First-principles data

a-Al₂O₃, reaction Al-O + CH3OH → Al-OCH3 + H-O of one molecule with one Al-O bond, at one 1.77 Å bond picked as typical, with the attacked Al bonded to 5 O, and the leaving O to 3 Al at angles of 127° and 130° to the bond, in the product by r2SCAN+rVV10 (remark: a learned potential made the glass; other bonds change too; the molecule splits at another bond first) -> distance between the attacked Al and the leaving O 2.90 angstrom, distance of the molecule's oxygen atom from the attacked aluminum atom 1.85 angstrom, interatomic distance between the reacting molecule's O and the migrating H 3.31 angstrom, distance of the transferred hydrogen atom from the leaving oxygen atom 0.97 angstrom